Calculated properties

A surface Rh atom (bonded to H and 9 Rh, and to C and Co of the adsorbate; 0.1 Å above the adsorbate-free surface's top heavy atom) beside reacted dicobalt hexacarbonyl tert-butylacetylene (split into C10H10Co2O4 (on Rh) and 2 × CO (on Rh)) on bare Rh(111) (coverage 1.01 per nm²) was studied in RPBE ΔSCF on r2SCAN+rVV10 geometries (remark: its lab check passed, but had no case like this; other products may be lower), where its Rh 3d5/2 XPS peak position on a Fermi-referenced binding-energy scale calibrated with one measured line equals 307.07 eV and its XPS chemical shift of Rh 3d5/2 from the substrate component equals -0.15 eV.